DFT results

| formula | system | theory | remark | result |
|---|---|---|---|---|
| fluorinated α-Al2O3(0001), with 15.3 F per nm² | reaction Al* + 3 F* + NH3(g) → Al vacancy + AlF3(NH3)(g) at a top Al atom (originally bonded to 3 O and 3 F), 1.37 nm² cell | RPBE//r²SCAN+rVV10 | not checked against measurements | overall reaction energy per atom removed 0.95 eV |
| a-In–Ga–Zn–O with cation ratio In:Ga:Zn = 5:1:6 | O atom (bonded to 3 In and 1 Zn at 1.99 to 2.20 Å), sample 3, generated by quenching, no defect introduced | r²SCAN | such values missed their lab check; a learned potential made the glass; the sign means little, as η is near 1 | ¹⁷O quadrupole coupling constant (C_Q) 1.74 MHz; EFG tensor asymmetry 0.95 |
| aqueous half-reaction [Cu(C2H3O2)2(H2O)3] + e⁻ ⇌ [Cu(C2H3O2)2]⁻ + 3 H2O | ligand, in any protonation state: acetate | r²SCAN-D4/SMD//B3LYP-D4 with no outer waters and a literature proton hydration energy | the same calculation in ωB97M-V/SMD missed its lab check; the method's mean absolute error on like measurements is 0.26 V | standard electrode potential vs SHE -0.04 V |
| gaseous InF(NH2)2⁺ | doublet, cation of: diamidofluoroindium | ωB97X-D3(BJ) | - | energy of zero-point vibrations 1.383 eV; lowest normal-mode frequency (harmonic) 88 cm⁻¹; highest vibrational frequency in the harmonic approximation 3668 cm⁻¹ |